DFT results

Formula; Theory; Remark; Result
substitutional hydrogen on an oxygen site, H_O, in amorphous indium silicon zinc oxide (In:Si:Zn = 3:1:2); HSE06; "a learned potential made the glass; not checked against measurements; the RPA puts such levels lower in energy; some of its traps are shallow in r2SCAN, and may ionise in a larger cell; at some sites another trap is over 1 eV lower"; "standard deviation over sites of the Fermi level at which charge states +1 and -1 have equal formation energy 0.22 eV; σ of ε(+1/-1) over sites, after any downhill hop at each charge 0.20 eV"
O interstitial in amorphous In-Ga-Zn-O (In:Ga:Zn = 4:2:3); HSE06 (relaxed in HSE06); "a learned potential made the glass; not checked against measurements, and a related check on crystals missed"; "standard deviation over sites of the Fermi level at which charge states -1 and -2 have equal formation energy 0.22 eV; standard deviation over sites of the (-1/-2) transition level above the valence band maximum 0.24 eV"
interstitial H in amorphous In-W-Zn oxide (In:W:Zn = 3:1:2); HISS; "a learned potential made the glass; not checked against measurements; single trapped electrons weren't searched, and may be lower in hybrids"; "standard deviation over sites of the Fermi level at which charge states +1 and -1 have equal formation energy 0.26 eV; σ of ε(+1/-1) over sites, after any downhill hop at each charge 0.28 eV; site-to-site standard deviation of the charge transition level ε(+1/-1) with the -1 state restricted to the hydride 0.25 eV"